First-principles data

According to r²SCAN with spin–orbit coupling, C₇H₇KO₆S (P1̄, No. 2) has a valence-band spin-splitting energy of 0.00 meV, a valence-band spin-splitting strength αv of 0.00 eV Å, a CB spin splitting of 0.00 meV and a spin-splitting strength α in the conduction band of 0.00 eV Å. According to HSE06, spinel ZnAl₂S₄ has a calculated Eg of 3.43 eV. In the lab, it shows a band gap of 3.42 eV (spinel). At the r2SCAN level, NaLiTcF₆ (P3̄1c, No. 163) shows an average Bader volume of Na of 8.3 Å^3, an average Bader volume of Li of 2.9 Å^3, an average Bader volume of Tc of 10.5 Å^3 and an average Bader volume of F of 15.3 Å^3. At the r2SCAN level, Mg₂PaN₃ (Immm, No. 71) shows a magnesium electric field gradient (Vzz) of -1.00 ×10²¹ V/m², an asymmetry parameter of the electric field gradient at Mg of 0.04, an absolute value of eQV_zz/h at the magnesium nucleus of 4.79 MHz, a frequency of the uppermost Mg NQR line of 1.44 MHz, a protactinium electric field gradient (Vzz) of 22.3 ×10²¹ V/m² and an asymmetry parameter of the electric field gradient at Pa of 0.84. According to r²SCAN+rVV10, CaIn₂Te₄ (Cccm, No. 66) has a number of electrons in occupied 5s states per In atom of 1.1, an occupied In 5s band center relative to the valence band maximum of -5.67 eV, a number of electrons in occupied 5p states per In atom of 1.7, a number of electrons in occupied 5s states per Te atom of 1.8, an occupied Te 5s band center relative to the valence band maximum of -10.55 eV and a number of electrons in occupied 5p states per Te atom of 4.6. According to r²SCAN+rVV10, C18H20CuN6O8 (P-1) has a NN O–H separation of 0.98 Å, a NN C–H separation of 1.08 Å, a NN C–O separation of 1.26 Å, a NN C–N separation of 1.32 Å, a nearest-neighbour C–C distance of 1.38 Å and a NN Cu–N separation of 1.97 Å. According to r2SCAN, CsBa₂BiO₅ (Immm, No. 71) has an energy spacing of the two uppermost valence bands of 0.03 eV. At the r2SCAN level, Sr2PaVS6 (P21/c) shows a hole effective density of states (Nv) at 300 K of 1.1e+20 per cm³, an energy offset ΔE to the next same-spin valence band of 0.00 eV and an energy distance to the opposite-spin VBM of 0.87 eV. According to HSE06, AgCoTeO₆ (Cc, No. 9) has a calculated Eg (direct) of 1.74 eV and a calculated Eg (with SOC) of 1.66 eV. According to r2SCAN, Ta7P4 (C2/m) has a calculated Eg of 0.00 eV. At the r²SCAN+rVV10 level, RbScGeTe3 (P21/m) shows a number of electrons in occupied 4p states per Ge atom of 2.3, a number of electrons in occupied 5s states per Te atom of 1.8, an occupied Te 5s band center relative to the valence band maximum of -10.77 eV, a number of electrons in occupied 5p states per Te atom of 4.6 and an occupied Te 5p band center relative to the valence band maximum of -2.22 eV. According to r²SCAN+rVV10, GeSbP (Pm, No. 6) has a hydrostatic pressure coefficient of the energy gap of -46.5 meV/GPa, a calculated ∂Eg/∂(ln V) of 1.63 eV, a calculated derivative of the smallest direct gap with respect to ln V of 0.21 eV and a bulk modulus (K) of 35.1 GPa.